Computed values

Sr2InReO6 in P21/c by DFT-r2SCAN → mean Bader charge (Sr) 1.63 e, mean Bader charge (In) 1.99 e, mean Bader charge (Re) 2.55 e, mean Bader charge (O) -1.30 e
orthorhombic C3H2F3N in P2_12_12_1, orthorhombic by r2SCAN+rVV10 → mean Bader basin volume (C) 9.3 Å³, mean Bader basin volume (H) 5.7 Å³, mean Bader basin volume (N) 17.5 Å³, mean Bader basin volume (F) 15.1 Å³
Ba3Zn3Al in C2/m by DFT-r2SCAN → states at the Fermi level 0.74 per eV per atom
rhombohedral cobalt aluminum oxide CoAlO3 in R-3, rhombohedral by DFT-HSE06 → calculated least direct gap 4.47 eV, calculated band gap with spin-orbit coupling 4.47 eV
tetragonal Ti3NbGa2 intermetallic in P4/mmm, tetragonal by DFT-r2SCAN → colour CIELAB (L*) 80, colour CIELAB (a*) -1, colour CIELAB (b*) 6, colour CIELAB (C*) 6
orthorhombic Y2Zn3In3 intermetallic in Pmmm, orthorhombic by DFT-r2SCAN → volume 22 Å³ per atom
tetragonal Ba2Pt4In3Sn intermetallic in P-4m2, tetragonal by DFT-r2SCAN → resistivity times mean free path along worst axis 45.5 ×10⁻¹⁶ Ω m²
La4GaBiN in Cmcm by r2SCAN+rVV10 → shear modulus 24.8 GPa, Young's modulus 65.2 GPa, Poisson ratio 0.32, density 6.85 g/cm³, hydrostatic bulk modulus 59.3 GPa, universal anisotropy index 0.84
orthorhombic SrPdCuAl5 intermetallic in Imm2, orthorhombic by DFT-r2SCAN → interband ε2 (3 eV) 16, interband ε2 (5 eV) 4.9
trigonal rubidium barium plutonium chloride RbBaPuCl6 in P-31c, trigonal by r2SCAN+rVV10 → volume 36 Å³ per atom
monoclinic Sc2Nb intermetallic in C2/m, monoclinic by DFT-r2SCAN → width of hyperbolic range 0.00 eV, mean interband ε2 from 800 to 2500 nm 39
orthorhombic titanium ruthenium oxide Ti3RuO8 in Immm, orthorhombic by DFT-r2SCAN → electrons per atom (filled shells, Ti 3d) 1.9, band centre from the Fermi level (filled shells, Ti 3d) -5.19 eV, electrons per atom (filled shells, Ru 4d) 5.8, band centre from the Fermi level (filled shells, Ru 4d) -3.97 eV, electrons per atom (filled shells, O 2p) 4.9, band centre from the Fermi level (filled shells, O 2p) -4.48 eV
triclinic C20H14ClNO2 in P-1, triclinic by r2SCAN+SOC → valence spin splitting 0.00 meV, valence spin splitting coefficient α 0.00 eV Å, conduction spin splitting 0.00 meV, conduction spin splitting coefficient α 0.00 eV Å
KTlFeBr5 in C2/c by DFT-HSE06 → calculated band gap 2.5 eV
orthorhombic gadolinium zirconium fluoride GdZr2F11 in Ibam, orthorhombic, 155Gd Mössbauer spectrum by DFT-r2SCAN → isomer shift against a source in SmPd3 (Gd) 0.64 mm/s, quadrupole coupling (Gd) 5.20 mm/s, field gradient Vzz (Gd) 11.8 ×10²¹ V/m², field gradient's asymmetry (Gd) 0.24
orthorhombic LaNi2Zn5 intermetallic in Immm, orthorhombic by DFT-r2SCAN → absorption of a small sphere in water (400 to 700 nm) 19 μm²/μm³, absorption of a small sphere in water (700 to 1350 nm) 3.3 μm²/μm³
NiRhZn4 in C2/m by DFT-r2SCAN → field gradient Vzz (Ni) -2.67 ×10²¹ V/m², field gradient's asymmetry (Ni) 0.62, quadrupole coupling size (Ni) 10.5 MHz, highest NQR line (Ni) 5.56 MHz, field gradient Vzz (Rh) -4.78 ×10²¹ V/m², field gradient's asymmetry (Rh) 0.47
monoclinic sodium zinc platinum oxide Na2ZnPtO4 in P2/m, monoclinic by DFT-r2SCAN → mean Bader basin volume (Na) 7.6 Å³, mean Bader basin volume (Zn) 9.1 Å³, mean Bader basin volume (Pt) 12.9 Å³, mean Bader basin volume (O) 12.6 Å³
monoclinic KSmP2S7 in P2_1/c, monoclinic by DFT-r2SCAN → elastic constant (C11) 34.6 GPa, elastic constant (C12) 13.9 GPa, elastic constant (C13) 12.5 GPa, elastic constant (C22) 33.8 GPa, elastic constant (C23) 14.8 GPa, elastic constant (C33) 63.9 GPa
trigonal bismuth nickel telluride BiNi2Te3 in P-3m1, trigonal by DFT-HSE06 → calculated band gap 0.0 eV
orthorhombic sodium manganese oxide Na5MnO4 in Pmn2_1, orthorhombic by r2SCAN+U → mean Bader basin volume (Na) 8.9 Å³, mean Bader basin volume (Mn) 11.3 Å³, mean Bader basin volume (O) 19.4 Å³
orthorhombic cesium palladium platinum sulfide Cs2PdPt2S4 in Fmmm, orthorhombic by r2SCAN+rVV10 → electrons per atom (filled shells, S 3p) 4.6, band centre from the valence band top (filled shells, S 3p) -3.65 eV
Ni12IrCu3 in P4/mmm by DFT-r2SCAN → magnetisation 0.57 T, spin polarisation at Fermi level -68 %
monoclinic AgIn4Ga5 intermetallic in C2, monoclinic by DFT-r2SCAN → resistivity times mean free path along worst axis 14.1 ×10⁻¹⁶ Ω m²
orthorhombic Ni2ZnIn2 intermetallic in Immm, orthorhombic by DFT-r2SCAN → electrons per atom (filled shells, Ni 3d) 9.0, band centre from the Fermi level (filled shells, Ni 3d) -1.86 eV, electrons per atom (filled shells, Zn 3d) 10, band centre from the Fermi level (filled shells, Zn 3d) -7.52 eV, electrons per atom (filled shells, In 5s) 1.2, band centre from the Fermi level (filled shells, In 5s) -5.85 eV
Cs3Mo4O4(PO4)3 in P1 by r2SCAN+U shifted to the HSE06 gap → refractive index at long wavelengths 1.74, electronic permittivity 3.02, refractive index at 589 nm 1.68, birefringence at long wavelengths 0.030, birefringence at 589 nm 0.135, onset of direct absorption at 1 per μm 1.59 eV
tetragonal scandium manganese nickel germanide ScMnNiGe2 in I-4m2, tetragonal by DFT-r2SCAN → field gradient Vzz (Sc) -0.20 ×10²¹ V/m², field gradient's asymmetry (Sc) 0.87, quadrupole coupling size (Sc) 1.06 MHz, highest NQR line (Sc) 0.209 MHz, field gradient Vzz (Mn) -0.50 ×10²¹ V/m², field gradient's asymmetry (Mn) 0.72
monoclinic thallium terbium thulium sulfide Tl2TbTmS4 in P2/m, monoclinic by r2SCAN+rVV10 → volume 25 Å³ per atom
monoclinic C6H16Cl2N4O10 in P2_1/c, monoclinic by r2SCAN+rVV10 → energy of formation -0.4 eV per atom
cubic sodium strontium boride NaSrB12 in Fm-3m, cubic by DFT-r2SCAN → volume 10 Å³ per atom
Am3AsSe2 in Immm by r2SCAN+rVV10 → magnetisation 1.46 T, spin polarisation at Fermi level 100 %
Sc6Co2Cu in Immm by DFT-r2SCAN → elastic constant (C44) 25.2 GPa, elastic constant (C55) 27.7 GPa, elastic constant (C66) 38.0 GPa